First-principles data

Task: estimate the GGA-PBEsol result for cubic copper manganese iron sulfide (CuMn4FeS8) (F-43m).
Answer: crystal density 4.646 g/cm³, mean NN distance 2.203 Å, a 9.478 Å and average distance from the Mn site to its 6 nearest neighbors 2.309 Å

Task: estimate the r²SCAN result for hexagonal HfAg3 intermetallic (P6_3/mmc).
Answer: crystal density 11.30 g/cm³, mean NN distance 2.926 Å, a 6.009 Å, c-axis lattice parameter 9.435 Å and average distance from the Ag site to its 12 nearest neighbors 2.966 Å

Task: estimate the r2SCAN+rVV10 result for trigonal TaReS3Te (P3m1).
Answer: crystal density 8.227 g/cm³, mean NN distance 2.482 Å, a 3.326 Å, c-axis lattice parameter 12.45 Å and average distance from the Re site to its 6 nearest neighbors 2.554 Å

Task: estimate the GGA-PBEsol result for SrPt5 (P6/mmm).
Answer: crystal density 16.07 g/cm³, mean NN distance 2.748 Å, a 5.406 Å, c-axis lattice parameter 4.341 Å and average distance from the Sr site to its 18 nearest neighbors 3.351 Å
Experiment gives it a density of 16.14 g/cm³ (Cu5Ca type) and a = 5.397, c = 4.364 Å (Cu5Ca type, X-ray diffraction).